First-principles data

intermetallic Sc₂Nb₂AuAg [Cm]; GGA-PBE; shortest distance between two atoms 2.949 Å
Ba₂Ni₅Ge₄ (barium nickel germanide) [C2/m]; GGA-PBEsol; shortest distance between two atoms 2.271 Å
trigonal Te (0001) [P3₁21], 15.9 Å film; DFT-LDA (remark: doubtful); shortest distance between two atoms 2.768 Å
TlAlPAs [Pm]; GGA-PBE; shortest distance between two atoms 2.383 Å
Ni₃In₂Sb₂ (nickel indium antimonide) [C2/m]; r²SCAN; shortest distance between two atoms 2.486 Å
Bi3SbS2Te4 [Cm]; DFT-LDA; shortest distance between two atoms 2.577 Å
MnFeGe₂ (manganese iron germanide) [P2₁]; GGA-PBEsol; shortest distance between two atoms 2.351 Å
Ba2BiTaO6 [C2/m]; GGA-PBE; shortest distance between two atoms 2.008 Å
Sn₄Ge₃ (tin germanide) [C2/m]; GGA-PBE; shortest distance between two atoms 2.861 Å
ordered Hf₀.₅Zr₀.₅O₂ [Pc]; GGA-PBE; shortest distance between two atoms 2.038 Å
Bi₄AsTe₄I [C2/m]; GGA-PBE; shortest distance between two atoms 3.032 Å
LaYO₃ (lanthanum yttrium oxide) [C2/m]; DFT-LDA; shortest distance between two atoms 2.197 Å
LiSbSe₂ [Cm]; GGA-PBE; shortest distance between two atoms 2.541 Å
intermetallic Ru₃Co [C2/m]; GGA-PBEsol; shortest distance between two atoms 2.538 Å
SnGeSb₂Se₂Te₃ [Cm]; GGA-PBEsol; shortest distance between two atoms 2.610 Å
ordered Ge₂.₅Si₁.₅C [Cm]; GGA-PBE; shortest distance between two atoms 1.938 Å
Rh2Cu3Al5 [Cm]; GGA-PBE; shortest distance between two atoms 2.454 Å
Si₂GeN₄ [P2₁/m]; GGA-PBE; shortest distance between two atoms 1.740 Å
Ni3Ga4 [C2/m]; GGA-PBEsol; shortest distance between two atoms 2.389 Å
β-Ga₂O₃; r²SCAN; shortest distance between two atoms 1.839 Å
α-WP₂; GGA-PBEsol; shortest distance between two atoms 2.192 Å
1T'-TaTe₂; GGA-PBEsol; shortest distance between two atoms 2.658 Å
intermetallic TiMo₅ [P2/m]; GGA-PBEsol; shortest distance between two atoms 2.670 Å
ordered Hf₀.₅Zr₀.₅Se₂ [P2₁/m]; r²SCAN; shortest distance between two atoms 2.664 Å
MgCdZn4O6 [Cm]; GGA-PBE; shortest distance between two atoms 1.982 Å
ordered YSc₁.₅Al₀.₅N₃ [C2/m]; GGA-PBE; shortest distance between two atoms 2.163 Å
ordered PbS₀.₈Se₀.₂ [C2/m]; r²SCAN; shortest distance between two atoms 2.971 Å
TiSiGe [C2/m]; GGA-PBEsol; shortest distance between two atoms 2.413 Å
Sc₅InN₆ (scandium indium nitride) [C2/m]; GGA-PBE; shortest distance between two atoms 2.206 Å
intermetallic Pt₃Ni₄ [C2/m]; GGA-PBE; shortest distance between two atoms 2.491 Å
Sc₂InN₃ (scandium indium nitride) [P2₁/m]; GGA-PBEsol; shortest distance between two atoms 2.188 Å
CoCu3 [C2/c]; GGA-PBEsol; shortest distance between two atoms 2.421 Å